Computed values

| formula | symmetry | functional | remark | result |
|---|---|---|---|---|
| Ca1 O6 Pb1 Ti1 Zr1 | Pmm2 | MACE-MPA-0 (machine-learned potential) | doubtful: it relaxed to a cell whose proportions differ from the given one's by over 8% | ΔEf -2.90 eV/atom |
| Bi1 Sb1 Se4 | P-6m2 | PET-MAD-S 1.6 (machine-learned potential) | - | wavenumber of the lowest-lying optical phonon at the Brillouin zone centre (negative if imaginary) -40.30 cm⁻¹ |
| CdAl2SiO6 | P-3m1 | rSCAN | - | directionally averaged hole effective mass (harmonic mean) 1.381 mₑ |
| S | P3_121 | LDA | doubtful: it relaxed to a cell whose proportions differ from the given one's by over 8% | calculated minimum direct energy gap 1.687 eV |